compound & system & method & remark & result \\
\hline
interstitial oxygen near the interface between amorphous HfO$_{2}$ and the underlying amorphous In$_{3}$GaZn$_{2}$O$_{8}$ & amorphous In$_{3}$GaZn$_{2}$O$_{8}$ layer, 5.4 Å away from interface 2, bonded to 2 oxygen when the charge is +2, and to 2 indium and 1 zinc when it is -2 & HSE & one site in one model; a metastable level; the glass itself may hold the carrier; its depth differs with its charge; this method missed its lab check & transition level above valence band of amorphous In3GaZn2O8 (+2/+1) 0.97 eV; transition level below conduction band of amorphous In3GaZn2O8 (+2/+1) 1.29 eV; transition level above valence band of amorphous HfO2 (+2/+1) 1.15 eV; transition level below conduction band of amorphous HfO2 (+2/+1) 4.40 eV; transition level above valence band of amorphous In3GaZn2O8 (+1/0) 0.62 eV; transition level below conduction band of amorphous In3GaZn2O8 (+1/0) 1.64 eV \\
an O vacancy with added N near the interface of amorphous Al2O3 on amorphous In3GaZn2O8 & 0.4 Å into the amorphous Al2O3 from interface 2 & TASK & one site in one model; includes a wider rearrangement of the stack; an unsure charge correction; the same calculation in HSE06 missed its lab check & transition level above valence band of amorphous In3GaZn2O8 (+5/+4) 0.26 eV \\